Within rev-vdW-DF2, Ru(Me-amd)(CO)2 adsorbed on Al/Ru-terminated RuAl(110) (Me-amd: N,N'-dimethylacetamidinate) (remark: this method missed its lab check) is found to have an E_f [Ru(s)/CH₄(g)/NH₃(g)/H₂O(g)/H₂(g) references] of 5.39 eV.
Within HISS, interstitial O in amorphous In-Ga-O with an In/Ga atomic ratio of 2/1 (where the defect of charge 0 is a peroxide species, first O coordinated to Ga at 1.92 Å and In at 2.18 Å, second to In at 2.15 and 2.26 Å, EF at the bottom of the conduction band, with respect to 1/2 O₂) (remark: a learned potential made the glass; not checked against measurements, and a related check on crystals missed; one site in one model) is found to have a defect formation energy E^f[X^q] for q = 0 of 0.82 eV and a defect formation energy E^f[X^q] for q = -2 of -1.64 eV.
TaCp(NH) adsorbed on N-terminated ε-TaN(10-11) was studied in optB88-vdW//rev-vdW-DF2 (remark: the same calculation in rev-vdW-DF2 missed its lab check), where its ΔEf [Ta(s), CH₄(g), NH₃(g), H₂(g) reference] equals 2.15 eV.
Within RPBE//rev-vdW-DF2, AlH(CH₃) on the Al/Ni-terminated NiAl(110) surface at an initial Ni adatom coverage of 22.4 nm⁻² (cell cross-section 0.94 nm^2) (remark: the same calculation in rev-vdW-DF2 missed its lab check on clean surfaces; an adsorbed state may be short-lived) is found to have a formation energy relative to Al(s) and CH₄(g) of -0.82 eV and an E_ads − E_ads(clean surface), positive if weaker of -0.71 eV.
a silicon vacancy close to the interface between a SiO₂ overlayer and 4H-SiC(112̄0) (0.7 Å into the 4H-SiC from interface 1, at a site bonded to 3 C + 1 O, Fermi level at the VBM of 4H-SiC, against Si) was studied in HISS (remark: one site in one model; not checked against measurements), where its E^f (q = -2) equals 12.76 eV and its E^f (q = -3) equals 16.28 eV.
CH2OH adsorbed on Ir(211) precovered with 1.8 CH2CHCH2 per nm² (1.09 nm² cell) was studied in RPBE//rev-vdW-DF2 (remark: the same calculation in rev-vdW-DF2 missed its lab check on clean surfaces), where its formation energy E_f with respect to gaseous CH₄, H₂O and H₂ equals 1.31 eV.
a silicon vacancy close to the Si(001)/Al₂O₃ interface (1.8 Å into the Si from interface 2, the lower (001) face of Si against Al2O3, at a site bonded to 4 Si, Fermi level at the VBM of Si, against Si) was studied in HISS (remark: one site in one model; a nearby site is lower; a lower state of another sort isn't counted; includes a wider rearrangement of the stack; the carrier is trapped on other atoms nearby; not checked against measurements), where its E^f (q = -1) equals 3.19 eV and its E^f (q = -2) equals 4.68 eV.
Within r2SCAN+rVV10//rev-vdW-DF2, SiH₃ adsorbed on Ni/Si-terminated NiSi(111) precovered with 1.9 (EtCp) per nm² (cell cross-section 1.54 nm^2) (remark: the same calculation in rev-vdW-DF2 missed its lab check on clean surfaces) is found to have an energy of formation from SiH₄(g) and H₂(g) of -0.95 eV.
Within HSE, an O vacancy near the interface of HfO2/SiO2 on Si(001) (model 2) (1.6 Å into the amorphous SiO2 from interface 3, the second interface of SiO2 with HfO2, at a site bonded to 1 Hf + 2 Si, Fermi level at the VBM of Si, against O2 molecules) (remark: one site in one model; the defect moves or rebonds away from this site; not converged with the cell's size; not checked against measurements) is found to have an E^f (q = +2) of 6.24 eV.
Ga vacancy point defect near the junction of GaN(0001) and Al₀.₂₅Ga₀.₇₅N lattice-coherent with it in the plane (1.0 Å into the Al0.25Ga0.75N from interface 2, the N face, (000-1), of GaN against Al0.25Ga0.75N, at a site bonded to 4 N, Fermi level at the VBM of GaN, against α-Ga) was studied in HISS (remark: one site in one model; a hybrid's energy for a metal is a doubtful reference; not checked against measurements), where its E^f (q = 0) equals 8.14 eV, its E^f (q = -1) equals 9.73 eV, its E^f (q = -2) equals 11.93 eV and its E^f (q = -3) equals 14.54 eV.
Within HSE, an O vacancy in amorphous In-Ga-Sn-Zn oxide (In:Ga:Sn:Zn = 2:1:1:2) (site mean, EF set to the CBM, μ = ½E(O₂)) (remark: a learned potential made the glass; not checked against measurements; some of its traps are shallow in r2SCAN, and may ionise in a larger cell) is found to have a defect formation energy E^f[X^q] for q = 0 of 3.47 eV.
CH adsorbed on Al/Cu-terminated η2-CuAl(001) (axes b < c < a) was studied in optB88-vdW//rev-vdW-DF2 (remark: the same calculation in rev-vdW-DF2 missed its lab check), where its energy of formation from CH₄(g) and H₂(g) equals 1.30 eV.